Simulation summary

When a (010)-oriented surface of orthorhombic Ba5Ir2O10 (space group C222_1, orthorhombic) (terminated by Ba (out of Ba3Ir2) over O, 4 O, Ba2Ir2 (out of Ba3Ir2) and 2 O) is calculated with r2SCAN, the surface energy is 0.7 J/m². We ran r2SCAN on a (110)-oriented surface of spinel MnSc2Se4 (terminated by a half layer of Sc over Se) and found that its surface energy is 0.9 J/m². When a (10-10)-oriented surface of hexagonal PuGa2 (space group P6/mmm, hexagonal) (terminated by a half layer of Pu over Ga) is calculated with r2SCAN, the directionally averaged tensile surface stress is 1.5 N/m. We ran r²SCAN with HSE06 band edges on a silicon substitutional on gallium (SiGa) in orthorhombic Ga2GeO5 (space group Cmcm, orthorhombic) and found that its E(1+/0) - E_VBM is 4.53 eV and its donor ionization energy (1+/0) is 0.02 eV. We ran r²SCAN+U on a (111)-oriented surface of cubic Ni4TiGeO8 (space group F-43m, cubic) (terminated by a half layer of Ni over 4 O and Ge, from the bulk band edges) and found that its IP is 4.9 eV. When the gallium-zirconium pair (GaAl–ZrAl) in alpha-Al2O3 is calculated with HSE06, the μ_spin(q = +1) is 0 μ_B and the μ_spin(q = -1) is 0 μ_B. We ran r²SCAN with HSE06 band edges on a chromium substitutional on magnesium (CrMg) in tetragonal Mg4CdS5 (space group I-4m2, tetragonal) (4e site (0, 0, 0.4)) and found that its PL band width W(300 K) for electron capture by the +1 state is 0.43 eV. When orthorhombic SnO (space group Pca2_1, orthorhombic) is calculated with r²SCAN+rVV10, the electron affinity of the monolayer is 2.62 eV, the vertical distance between the top and bottom atoms of a layer is 2.58 Å, the interlayer spacing in the crystal is 5.62 Å and the shortest interatomic distance between layers is 3.90 Å. When a neutral oxygen monovacancy (VO) in rhombohedral LiTaO3 (charge state 0) is calculated with CCSD(T) embedded in RPA+ (remark: this method missed its lab check), the formation energy E_f for μ = ½E(isolated O2) is 7.10 eV. When a (100)-oriented surface of monoclinic Sr2PdIrO6 (space group C2/m, monoclinic) (terminated by Sr over O) is calculated with r2SCAN (remark: The ionisation energy lies outside the usual range, so it may be wrong), the on-site magnetic moment μ of the outermost O atoms is 0.28 μ_B and the on-site magnetic moment μ of the outermost Ir atoms is 1.01 μ_B. We ran HSE06 on an antimony substitutional on germanium (SbGe) in orthorhombic Sr7GeN6 (space group Pbcn, orthorhombic) and found that its E(1+/0) - E_VBM is 2.14 eV and its donor ionization energy (1+/0) is 0.01 eV. When a (001)-oriented surface of monoclinic Pb3Bi2S6 (space group C2/m, monoclinic) (terminated by S over Pb, from the bulk band edges) is calculated with HSE06, the CBM depth below vacuum is 4.4 eV. When a magnesium substitutional on indium (MgIn) in rhombohedral Y3InO6 (space group R-3, rhombohedral) (3a (0, 0, 0), allowed μ_i giving the lowest defect ΔH_f) is calculated with r²SCAN with HSE06 band edges, the ΔE_f(q = +1) with the Fermi energy at the VBM is 1.43 eV, the ΔE_f(q = 0) with the Fermi energy at the VBM is 1.59 eV and the ΔE_f(q = -1) with the Fermi energy at the VBM is 2.66 eV. When F vacancy in In2GaF5 (space group C2/c) (site 8f at 0.06 0.31 0.16, in the growth that favours it most) is calculated with r²SCAN+rVV10 with HSE06 band edges, the defect formation enthalpy with the Fermi energy at midgap is 0.92 eV. When hexagonal TiAl3C3 (space group P6_3/mmc, hexagonal) is calculated with r2SCAN, the volume per atom is 11 Å^3/atom. We ran r²SCAN+rVV10 on a learned potential's paths on Sc_{i} diffusion in NiAs-type ScTe (path: the easiest) and found that its activation barrier for hopping is 0.98 eV. When a hydrogen interstitial (H_{i}) in orthorhombic CsLiSO4 (space group Pnma, orthorhombic) is calculated with DD-RSH-CAM (remark: The perfect crystal gains by a distortion that a defect or a carrier set off in another calculation, so it is probably unstable at 0 K, and these numbers are for the undistorted form), the E(1+/1-) - E_VBM is 6.77 eV and the E_CBM - E(1+/1-) is 3.45 eV. We ran r²SCAN with HSE06 band edges on Ti vacancy in Ba2TiSnO6 (space group Fm-3m) (in the growth that favours it most) and found that its defect formation enthalpy with the Fermi energy at midgap is 3.30 eV. When an aluminum substitutional on silicon (AlSi) in hexagonal SiP2O7 (space group P6_3/m, hexagonal) (at the chemical potential limit most favorable to the defect) is calculated with r²SCAN with HSE06 band edges (remark: further charges may be stable), the ΔE_f(q = 0) with the Fermi energy at the VBM is 1.61 eV and the ΔE_f(q = -1) with the Fermi energy at the VBM is 3.63 eV. When N vacancy in alpha-Si3N4 (space group P31c) (site 2a at 0 0 0.29) is calculated with r²SCAN with HSE06 band edges, the luminescence band width at 300 K for capture of a hole by the defect with charge -1 is 0.66 eV. We ran HSE06 on the tungsten-hydrogen pair (W_{In}–H_{i}) in monoclinic InGaZnO4 (space group P2/m, monoclinic) (ordered arrangement of the alloy atoms) and found that its association energy (W_{In}^2+ + H_{i}^1+ → (W_{In}–H_{i})^3+, positive means attraction) is -0.36 eV and its association energy (W_{In}^1+ + H_{i}^1+ → (W_{In}–H_{i})^2+, positive means attraction) is -0.19 eV. We ran r2SCAN on the lanthanum-zirconium pair (LaHf–ZrHf) in monoclinic HfO2 (space group P2_1/c, monoclinic) and found that its E(d = 4.54 Å) − E(nearest pair) for q = -1 (lowest found) is 0.01 eV. When a (10-11)-oriented surface of rhombohedral Y6IrO12 (space group R-3, rhombohedral) (terminated by O over O and Y, from the bulk band edges) is calculated with HSE06, the CBM depth below vacuum is 4.8 eV. When monoclinic Ta7Te12 (space group C2/m, monoclinic) is calculated with r²SCAN+rVV10, the vertical distance between the top and bottom atoms of a layer is 10.59 Å, the monolayer strain on release from the crystal is 0.0 %, the interlayer spacing in the crystal is 13.98 Å and the shortest interatomic distance between layers is 3.99 Å. We ran r²SCAN+rVV10 on a (112)-oriented surface of triclinic MgRu2O8 (space group P1, triclinic) (terminated by a half layer of O over Mg, from the bulk band edges) and found that its CBM depth below vacuum is 5.7 eV. When antisite fluorine on the oxygen sublattice (FO) in tetragonal Ba2InO3F (space group P4/nmm, tetragonal) (2c position, (x, y, z) = (0.25, 0.25, 0.92)) is calculated with r²SCAN with HSE06 band edges (remark: further charges may be stable), the E(1+/1-) - E_VBM is 3.16 eV and the E_CBM - E(1+/1-) is 0.46 eV. When a (11-20)-oriented surface of rhombohedral Ba4RhO6 (space group R-3c, rhombohedral) (terminated by 2 Ba over 2 O, from the bulk band edges) is calculated with r2SCAN, the IP is 2.4 eV. When orthorhombic SrBi2Ta2O9 (space group Cmc2_1, orthorhombic) is calculated with r²SCAN+rVV10, the formation energy is -2.5 eV/atom. We ran r2SCAN on a (001)-oriented surface of chalcopyrite BeSiP2 (terminated by a half layer of P over BeSi) and found that its position of filled surface states above the valence band edge is 0.34 eV, its offset of the empty surface band minimum below the bulk CBM is 0.58 eV and its directionally averaged tensile surface stress is 1.3 N/m. When a (100)-oriented surface of alpha-CsB5O8 (terminated by O over O and BO) is calculated with r2SCAN, the change in distance of the outermost O atoms from the slab midplane on relaxation is -0.31 Å. When a fluorine substitutional on oxygen (FO) in ScAlO3 perovskite (4c position, (x, y, z) = (0.46, 0.25, 0.62)) is calculated with r²SCAN with HSE06 band edges (remark: further charges may be stable), the ZPL energy for hole capture by the 0 charge state is 5.61 eV, the Franck-Condon shift d_FC for capture of a hole by a center of charge 0 is 0.97 eV, the average vibrational quantum for hole capture by a center of charge 0 is 73 meV, the Huang–Rhys factor S (lower bound, hole capture, q = 0) is 13.3, the crossing-point barrier for nonradiative multiphonon hole capture by the center in charge state 0 is 5.55 eV and the PL peak position for radiative hole capture by the 0 charge state is 4.64 eV. When a promethium substitutional on antimony (PmSb) in rhombohedral ScSbSe3 (space group R3m, rhombohedral) is calculated with r²SCAN+rVV10 with HSE06 band edges (remark: further charges may be stable; 4f levels left out), the E(0/2-) - E_VBM is 0.72 eV, the E_CBM - E(0/2-) is 0.52 eV, the E(2-/4-) - E_VBM is 0.88 eV and the E_CBM - E(2-/4-) is 0.36 eV.